| crystal | symmetry | system | theory | remark | result |
|---|---|---|---|---|---|
| BaZn3P3 | Pm-3n | In substituting for Zn, 1 in 12 | BEEF-vdW | - | density of states within about 0.4 eV of the Fermi level 0.147 states/eV per atom |
| Mg2Pt5Au | Pbam | neutral Au-on-Pt antisite (site 2 of 3), 32-atom cell, from the pure elements | r2SCAN-L | doubtful: it includes the strain energy of another functional's geometry | formation energy 0.3 eV |